With PET-OMat-S (machine-learned potential), we obtain for GaAlN2 (P3m1) a formation enthalpy of -0.98 eV atom⁻¹. With r²SCAN, we obtain for MgGa₂S₂Te₂ (C2, no. 5) a relative permittivity εr (electronic contribution, averaged over directions) of 6.278 and a directionally averaged long-wavelength refractive index of 2.506. With MACE-MPA-0 (machine-learned potential), we obtain for In₄SnPb₃ (C222, no. 21) a G_Hill of 5.95 GPa, an isotropic Young's modulus in the Voigt–Reuss–Hill (VRH) scheme of 16.95 GPa, a frequency of the highest optical mode at Γ in the computed cell of 85.87 1/cm, a mixing enthalpy with respect to I41/amd InSn and I41/amd InPb of 2.150 meV atom⁻¹, a Poisson's ratio νH in the Hill approximation of 0.424 and a longitudinal sound velocity vl (polycrystalline) of 2.296 km s⁻¹. With r²SCAN, we obtain for NaLiCdO₂ (P3m1, no. 156) (-1.5% isotropic strain within the (112̄0) plane) a V/N of 12.1 Å³/atom. With PBEsol, we obtain for TaTi₂C₃ (P4/nmm, no. 129) a V/N of 10.3 Å³/atom. Calculations on HfNb₂ (P6̄m2, no. 187) with vdW-DF3-opt1 yield a calculated E_gap of 0.00 eV. Calculations on Cu2Al2SeS3 (C2) (+2% uniaxial strain along [010]) with PET-OMAD-S (machine-learned potential) yield a lowest Γ-point phonon frequency excluding acoustic modes (imaginary reported as negative) of 67.52 1/cm. With SCAN+rVV10, we obtain for MgZnSe2 (R-3m) (remark: doubtful) a hole effective mass (harmonic mean over directions) of 0.565 m0.